DFT results

1. AlB2-type HfB2 [P6/mmm], Se-on-B substitution (Se_B), 1-in-16 replacement: DFT (PBEsol) density of states within about 0.4 eV of the Fermi energy 0.234 states/eV per atom
2. Pd [Fm-3m], Zn substitutional (Zn_Pd), 1-in-27 replacement: DFT (PBEsol) (remark: doubtful) density of states within about 0.4 eV of the Fermi energy 1.399 states/eV per atom